DFT results

Task: estimate the r²SCAN + Landauer transport result for Mg at the Σ5 (310)[001] symmetric tilt grain boundary in bcc Mo (solute in place of Mo, solute density per area 6.37 nm⁻²) (remark: this method missed its lab check on pure metals' clean boundaries; the solute changed the boundary's structure; may not be converged).
Answer: solute contribution to the specific grain boundary resistance 0.869 fΩ m², specific resistance (resistance × area) 1.54 fΩ m², mean electron reflection probability 65.3 % and Landauer conductance per unit area 0.4253 ×10¹⁵ S/m²

Q: What does r²SCAN+rVV10 give for oxygen-deficient La-doped rutile TiO<sub>2</sub> (2 Ti-site La and 1 O vacancy in 8 f.u.) (lowest-energy config. found, fully strained (101) epi film on SnO<sub>2</sub>, SG P1) (remark: not checked against measurements; the rutile cell is probably only metastable; the rutile cell is partly reconstructed; for one orientation of the dopants)?
A: The effective coordination number (ECN) of lanthanum is 6.3, the greatest distance of any La atom from its ideal site is 0.67 angstrom and the greatest distance of any O atom from its ideal site is 0.92 angstrom.

Q: What does DD-RSH-CAM give for substitutional hydrogen on the selenium site (H<sub>Se</sub>) in rhombohedral InSe (at the 3a Wyckoff position with 3 In nearest neighbours, average distance 2.65 Å) (remark: a further charge may be stable; this method missed its lab check)?
A: The highest stable charge state is 1 e and the lower end of the stable charge-state range is -1 e.

Q: What does CCSD(T)//ωB97X-D3(BJ) give for gas-phase SbH<sub>2</sub>F fragmenting into SbH<sub>2</sub> and atomic fluorine (remark: not checked against measurements)?
A: The BDE at 0 K is 4.36 eV.

Q: What does DFT (r2SCAN) give for P42/nmc-phase ZrO<sub>2</sub> whose cation sites are 12.5% Bi and whose O sites are 3.12% vacant, the vacancies compensating the dopant (zero stress, one Zr<sub>28</sub>Bi<sub>4</sub>O<sub>62</sub> special quasirandom structure (SQS)) (remark: not checked against measurements; the tetragonal cell is distorted, and is tetragonal only on average)?
A: The direction-averaged optical permittivity is 5.24.

Q: What does transition-state theory on ωB97M-V//r²SCAN+rVV10 give for the reaction N-H* + Ru(tmm)(CO)3 → N-Ru(CO)3(tmm·H)* (Ru(tmm)(CO)3 = tricarbonyl(trimethylenemethane)ruthenium) at a full inhibitor layer of acetic acid (bound by AcOH + NH2* → C2H3O2* + NH3; 4.3 per nm²) on amorphous Si3N4 with 4.3 NH2 and 4.3 NH per nm² (1.16 nm² cell, gas at 10 Pa) (remark: not checked against measurements; its edge-sharing tetrahedra may be unusually reactive; one patch of a glass that a learned potential made; other bonds change too; the product can fall back, so it assumes a further step that takes 1 s; the slab has a lower form; with estimated vibrations)?
A: The log10(r<sub>net</sub> / s⁻¹) per site at 150 °C, competing reactions neglected is -26.7, the log10(r<sub>net</sub> / s⁻¹) per site at 250 °C, competing reactions neglected is -21.7 and the log10(r<sub>net</sub> / s⁻¹) per site at 350 °C, competing reactions neglected is -19.5.

Q: What does r²SCAN+rVV10 give for Al_3 on single-layer MoS<sub>2</sub> (lowest total energy among the structures sampled, no cluster-surface reaction) (remark: this method missed its lab check)?
A: The cluster binding energy per atom vs. separated adatoms on the surface (positive = bound) is 0.41 eV, the binding energy of one atom to the rest of the adsorbed cluster, relative to an isolated adatom (positive if bound) is 0.86 eV, the E<sub>f</sub>/atom, referenced to the bulk metal is 1.80 eV and the per-atom atomization energy of the supported cluster, to free atoms and the bare surface is 1.94 eV.

Q: What does DFT (r2SCAN) give for Zn on Si's site next to interstitial H in diamond cubic Si [Fd-3m] (charge -1, Cs symmetry, atom: the defect's H, with 1 Si and 1 Zn as neighbours)?
A: The maximum eigenvalue of the atom's 3×3 on-site Hessian block (all other atoms frozen) is 17.8 eV/Å², the middle eigenvalue of the on-site force-constant matrix with all other atoms held fixed is 1.47 eV/Å², the self-force constant along the softest principal axis with the rest of the lattice frozen is 0.43 eV/Å² and the harmonic zero-point energy difference (H minus D) is 56 meV.

Q: What does binary-encounter-Bethe (BEB) theory on Hartree-Fock orbitals with an ωB97M-V threshold give for gaseous GaCl(NMe2) (name: chloro(dimethylamido)gallium) (remark: not checked against measurements)?
A: The σ<sub>ion</sub> (total, electron impact, 10 eV) is 0.217 Å², the σ<sub>ion</sub> (total, electron impact, 12 eV) is 0.688 Å², the σ<sub>ion</sub> (total, electron impact, 15 eV) is 2.05 Å², the σ<sub>ion</sub> (total, electron impact, 20 eV) is 5.05 Å², the σ<sub>ion</sub> (total, electron impact, 30 eV) is 9.28 Å² and the σ<sub>ion</sub> (total, electron impact, 50 eV) is 12.8 Å².

Q: What does PBE0-D3(BJ)//ωB97X-D3(BJ) give for the gas-phase ion-pair formation e⁻ + Si(NH2)(OMe) → Si(NH2)⁺ + OCH3⁻ + e⁻ (remark: not checked against measurements)?
A: The thermodynamic threshold (T = 0 K) is 9.94 eV.

Q: What does r²SCAN+rVV10 give for a vacuum-separated ZrO<sub>2</sub> (010) slab containing 6 cation layers and constructed from the monoclinic structure (space group P21/c) (adsorbate-free) (remark: not checked against measurements)?
A: The cation interlayer distance d_1,2, counted from the surface and averaged over the two sides of the slab is 2.409 angstrom, the cation interlayer distance d_2,3, counted from the surface and averaged over the two sides of the slab is 2.668 angstrom and the cation interlayer distance d_3,4, counted from the surface and averaged over the two sides of the slab is 2.598 angstrom.

Q: What does HSE06-D3(BJ)//r²SCAN+rVV10 give for the reaction MoO2Br2 → MoO2Br2* (in which the surface's N-H bond parts) on AlN(0001), with NH2 on three in four of the top Al atoms and NH3 on the rest (1.00 nm² cell) (remark: r2SCAN+rVV10 missed its lab check on barriers; the polar slab has an unscreened field)?
A: The E<sub>TS</sub> relative to the separated reactants is -0.17 eV.

Q: What does HSE06-D3(BJ)//r²SCAN+rVV10 give for the reaction Si* + F* + HI(g) → SiI* + HF(g) at a top Si atom (originally bonded to 3 O and 1 F) on α-cristobalite SiO<sub>2</sub>(101) at a surface fluorine density of 4.9 nm⁻² (surface area of 1.63 nm² per cell) (remark: not checked against measurements)?
A: The ligand-uptake reaction energy is 0.53 eV.

Q: What does r²SCAN+rVV10 give for Sc(MeCp)3 adsorbed on hydroxylated α-Al2O3(0001), with 15.3 bridging OH per nm² (coverage 0.73 per nm², intact) (remark: partly dissociated, with a bond stretched by over 18%)?
A: The E<sub>def</sub>,surf is 0.04 eV, the adsorbate deformation energy is 0.16 eV, the adsorbate-surface interaction energy relative to the deformed fragments is -1.12 eV and the nonlocal dispersion contribution to the adsorption energy is -0.65 eV.

Q: What does transition-state theory on optB88-vdW//r²SCAN+rVV10 give for RuO4 adsorbed on a full inhibitor layer of iodoethane (bound by EtI → C2H4* + I* + ½ H2; 2.5 per nm²) on bare Ru(0001) (1.57 nm² cell, gas at 10 Pa) (remark: not checked against measurements; its electronic state is in doubt; the inhibitors move aside, over an unknown barrier; with estimated vibrations)?
A: The log10 θ<sub>eq</sub> of the intact molecule at 250 °C, neglecting reactions is 0.0.

Task: estimate the DFT (r2SCAN) result for missing O atom near the interface of amorphous HfO<sub>2</sub> with amorphous In<sub>3</sub>GaZn<sub>2</sub>O<sub>8</sub> (0.4 Å into the amorphous HfO2 from interface 1, at a site bonded to 2 Hf + 1 In + 1 Zn, Fermi level at the VBM of amorphous In3GaZn2O8, against O2 molecules) (remark: one site in one model; not checked against measurements).
Answer: formation energy for a defect charge of +1 3.24 eV and formation energy for a defect charge of 0 4.13 eV

Q: What does PW6B95-D3(BJ)//ωB97X-D3(BJ) give for the gas-phase ligand exchange Rh(CH2CHCHCH2)Cp + AlH3 → RhH(CH2CHCHCH2) + AlH2Cp (remark: not checked against measurements)?
A: The enthalpy change of the reaction at 298 K is 147.4 kJ mol⁻¹.

Task: estimate the PBEsol ΔSCF on r²SCAN+rVV10 geometries result for a Cl atom (bonded to Al and Ni of the surface) of reacted PCl3 (split into P (on Al and Ni) and 3 × Cl (on Al and Ni)) on bare NiAl(110) (coverage 1.08 per nm²) (remark: not checked against measurements; other products may be lower).
Answer: ΔE<sub>B</sub>(Cl 2p3/2) relative to P-bonded Cl in PCl<sub>3</sub> gas with the surface's pre-adsorption work function added -3.03 eV

Q: What does transition-state theory with Eckart tunneling on r²SCAN-D4//ωB97X-D3(BJ) give for the reaction SiH<sub>3</sub>Cl(g) + SiH<sub>4</sub>(g) → Si<sub>2</sub>H<sub>6</sub>(g) + HCl(g) (remark: not checked against measurements)?
A: The log₁₀ of the rate coefficient in cm³ molecule⁻¹ s⁻¹ at 100 °C in the high-pressure limit is -42.9, the log₁₀ of the rate coefficient in cm³ molecule⁻¹ s⁻¹ at 200 °C in the high-pressure limit is -36.4, the log₁₀ of the rate coefficient in cm³ molecule⁻¹ s⁻¹ at 300 °C in the high-pressure limit is -32.1 and the log₁₀ of the rate coefficient in cm³ molecule⁻¹ s⁻¹ at 400 °C in the high-pressure limit is -29.0.

Q: What does hybrid DFT (HSE06) give for H interstitial near the m-HfO<sub>2</sub>(001)/a-SiO<sub>2</sub> interface (1.5 Å into the amorphous SiO2 from interface 1, bonded to 1 O at charge +1, bonded to 1 Hf + 1 Si at charge -1, Fermi level at the VBM of monoclinic HfO2, against H2 molecules) (remark: one site in one model; the H stays a proton, with its electrons on the stack's own atoms; not checked against measurements)?
A: The formation energy for a defect charge of 0 is 1.73 eV.

Task: estimate the TASK result for a Si dangling bond (backed by three Si, a model of the Pb1 centre) near the interface of SiO<sub>2</sub>/Si(001) (distance from interface 2 into the Si: 0.7 Å) (remark: one site in one model; one charge is only metastable; the same calculation in HSE06 failed its lab check).
Answer: Fermi energy relative to the Si VBM at which charge states +1 and 0 are equally stable -0.48 eV

Task: estimate the ωB97M-V//ωB97X-D3(BJ) result for the gas-phase dissociative ionization e⁻ + TiCp2Me2 → TiCpMe2 + Cp⁺ + 2 e⁻ (remark: not checked against measurements).
Answer: thermodynamic threshold (T = 0 K) 11.38 eV

Q: What does RPBE-D3//r²SCAN+rVV10 give for InCp adsorbed on hydroxylated β-Ga2O3(010), with 5.8 terminal OH and 5.8 bridging OH per nm² (intact molecule, surface coverage 0.73 nm^-2) (remark: not checked against measurements)?
A: The ΔE<sub>ads</sub> (negative means binding) is -0.70 eV.

Task: estimate the DFT (r2SCAN) result for a Ga atom (bonded to 5 O; to 6 O without the defect; 3.71 Å from the defect) at an O vacancy (charge 0; the missing O was bonded to 1 In and 2 Ga; nearest metals Ga at 1.4 Å, Ga at 2.0 Å, In at 2.1 Å, Ga at 3.4 Å and Ga at 3.4 Å) in amorphous oxide of In and Ga in the atomic ratio 1:2 (remark: such values missed their lab check; a learned potential made the glass; the sign means little, as η is near 1).
Answer: ⁷¹Ga quadrupolar coupling constant C_Q 15.8 MHz and electric field gradient asymmetry parameter 0.90